Computed values

ordered Ga0.875Al0.125As [F-43m], N in an interstitial position, ordered alloy; r2SCAN; Bader charge on N for defect charge state q = +1: -1.75 e; Bader charge on N for defect charge state q = -1: -1.74 e